Calculations on CaCsH$_{4}$Rb (space group I4mm) with DFT-PBEsol yield an E$_{form}$ of -0.36 eV atom⁻¹.
Calculations on Li$_{2}$SiZn (space group F-43m) with DFT-PBEsol yield an E$_{form}$ of -0.28 eV atom⁻¹.
Calculations on MoSi$_{2}$Ti (space group Pmm2) with DFT-PBEsol yield an E$_{form}$ of -0.47 eV atom⁻¹.
With PBEsol+SOC, we obtain for TiRu6Rh (space group Fm-3m) (remark: doubtful: it includes the strain energy of another functional's geometry) an E$_{form}$ of -0.08 eV atom⁻¹.
Calculations on MgHg4S5 (space group I-4m2) with PET-MAD-S 1.6 (machine-learned potential) yield an E$_{form}$ of -0.51 eV atom⁻¹.
With MS2, we obtain for Br$_{2}$Cs$_{2}$I$_{4}$InSc (space group P-1) (remark: doubtful: it includes the strain energy of another functional's geometry) an E$_{form}$ of -1.51 eV atom⁻¹.
Calculations on CoCrMnSi (space group F-43m) with DFT-r2SCAN (remark: doubtful: the run may have ended in a false, metastable or unconverged electronic or spin state) yield an E$_{form}$ of -0.09 eV atom⁻¹.
Calculations on AsGa$_{3}$InSb$_{3}$ (space group P3m1) with DFT (LDA) (remark: doubtful: it includes the strain energy of another functional's geometry) yield an E$_{form}$ of -0.11 eV atom⁻¹.
With DFT-PBEsol, we obtain for AgCu$_{2}$Ru (space group Pmm2) an E$_{form}$ of 0.36 eV atom⁻¹.
Calculations on Ta3Nb2CN4 (space group P-6m2) with PET-OMat-S (machine-learned potential) yield an E$_{form}$ of -1.02 eV atom⁻¹.
With MACE-MPA-0 (machine-learned potential), we obtain for Ba$_{4}$CuNaO$_{6}$ (space group C2/m) an E$_{form}$ of -2.14 eV atom⁻¹.
Calculations on PbS$_{2}$Se$_{3}$Sn$_{4}$ (space group Imm2) with DFT (LDA) (remark: doubtful: it includes the strain energy of another functional's geometry) yield an E$_{form}$ of -0.48 eV atom⁻¹.
Calculations on Lu$_{3}$S$_{8}$Y (space group P1) with rev-vdW-DF2 (remark: doubtful: it includes the strain energy of another functional's geometry) yield an E$_{form}$ of -1.94 eV atom⁻¹.
Calculations on Cd2Be2SSe3 (space group P3m1) with DFT-HSE06 yield an E$_{form}$ of -0.76 eV atom⁻¹.
With r2SCAN+SOC, we obtain for Al$_{2}$Pd$_{3}$Y (space group P6/mmm) an E$_{form}$ of -0.91 eV atom⁻¹.
With DFT (LDA), we obtain for Zr₂Te₄SeS (space group No. 6) (remark: doubtful: it includes the strain energy of another functional's geometry) an E$_{form}$ of -0.88 eV atom⁻¹.
With DFT-r2SCAN, we obtain for CMo$_{2}$Si (space group Pmn2$_{1}$) an E$_{form}$ of -0.10 eV atom⁻¹.
Calculations on SbCoF6 (space group R-3) with DFT-PBEsol yield an E$_{form}$ of -1.99 eV atom⁻¹.
Calculations on Ba$_{3}$In$_{4}$O$_{9}$ (space group R32) with DFT-r2SCAN yield an E$_{form}$ of -2.24 eV atom⁻¹.
With DFT-HSE06, we obtain for Ag$_{2}$CdSnTe$_{4}$ (space group I-42m) an E$_{form}$ of -0.32 eV atom⁻¹.
Calculations on Ti8ZnCd (space group Cmmm) with PET-MAD-S 1.6 (machine-learned potential) yield an E$_{form}$ of -0.04 eV atom⁻¹.
With RPA@r2SCAN, we obtain for V2MoRh (space group P4/mmm) an E$_{form}$ of -0.26 eV atom⁻¹.
Calculations on CaSnSr (space group F-43m) with DFT-PBEsol yield an E$_{form}$ of -0.62 eV atom⁻¹.
With PET-OMAD-S (machine-learned potential), we obtain for Cd4HgSTe4 (space group R3m) an E$_{form}$ of -0.35 eV atom⁻¹.